DFT (r2SCAN) run on Ti4GaAl3 [Pmmm] finished: net spin moment = 0.00 μB per atom
DFT (r2SCAN) run on NaRuP2O7 [C2] finished: net spin moment = 0.09 μB per atom
r²SCAN+U run on Ni2MnF6 [P-31m] finished: net spin moment = 0.11 μB per atom
DFT (r2SCAN) run on SrEuMgWO6 [F-43m] finished: net spin moment = 0.70 μB per atom
r²SCAN+U run on ZnMnSiO4 [Cmcm] finished: net spin moment = 0.00 μB per atom
DFT (r2SCAN) run on ZrVGe [I4/mmm] finished: net spin moment = 0.00 μB per atom
DFT (r2SCAN) run on CoNi3 [Pmmn] finished: net spin moment = 1.03 μB per atom; vs experiment: Co0.25Ni0.75 (alloy, fcc, Fm-3m): saturation moment per atom 0.876 μB (298 K)
DFT (r2SCAN) run on NaBa2AmO6 [Fm-3m] finished: net spin moment = 0.00 μB per atom
DFT (r2SCAN) run on MnNi4Ge [C2/m] finished: net spin moment = 0.00 μB per atom
DFT (r2SCAN) run on YV2Co2 [I4/mmm] finished: net spin moment = 0.00 μB per atom
DFT (r2SCAN) run on Y3Co7Cu2 [R-3m] finished: net spin moment = 0.73 μB per atom
DFT (r2SCAN) run on FeGaGe [Fddd] finished: net spin moment = 0.00 μB per atom
DFT (r2SCAN) run on KBaGdWO6 [F-43m] finished: net spin moment = 0.70 μB per atom
DFT (r2SCAN) run on RaIr2O6 [P-31m] finished: net spin moment = 0.00 μB per atom
r²SCAN+U+rVV10 run on KCdMnCl5 [C2/c] finished: net spin moment = 0.00 μB per atom
DFT (r2SCAN) run on ScHfCuGa [F-43m] finished: net spin moment = 0.22 μB per atom
DFT (r2SCAN) run on Sr5Ga2Ge [I4/mcm] finished: net spin moment = 0.18 μB per atom
DFT (r2SCAN) run on Y3IrSi2 [Pnma] finished: net spin moment = 0.09 μB per atom
r²SCAN+U run on TlCdUCl6 [P-31c] finished: net spin moment = 0.33 μB per atom
DFT (r2SCAN) run on Co5CuGa6 [P2/m] finished: net spin moment = 0.00 μB per atom
DFT (r2SCAN) run on Eu3V2O3S4 [P6_3] finished: net spin moment = 0.57 μB per atom
r²SCAN+U run on Rb2CeInBr6 [P2_1/c] finished: net spin moment = 0.10 μB per atom
DFT (r2SCAN) run on Cr4Rh4Pt5 [I4/m] finished: net spin moment = 0.00 μB per atom
r²SCAN+U run on BaSr3Cu2Co2O12 [Cmm2] finished: net spin moment = 0.00 μB per atom
DFT (r2SCAN) run on K3NiO2 [P4_2/mnm] finished: net spin moment = 0.17 μB per atom
r²SCAN+U run on Nb3Mo(PO4)6 [R3] finished: net spin moment = 0.09 μB per atom
DFT (r2SCAN) run on TiFe7 [Im-3m] finished: net spin moment = 1.93 μB per atom
DFT (r2SCAN) run on CaPd2O4 [I4_1/a] finished: net spin moment = 0.20 μB per atom
DFT (r2SCAN) run on La6YGa2 [C2/m] finished: net spin moment = 0.00 μB per atom
DFT (r2SCAN) run on NbCo3 [R-3m] finished: net spin moment = 0.46 μB per atom; vs experiment: NbCo3 (C15, Fd-3m): saturation moment per atom 0.128 μB
r²SCAN+U run on CuMg2WO6 [P2_1/c] finished: net spin moment = 0.00 μB per atom
r²SCAN+rVV10 run on Cs3RbPu2Br9 [C2/m] finished: net spin moment = 0.00 μB per atom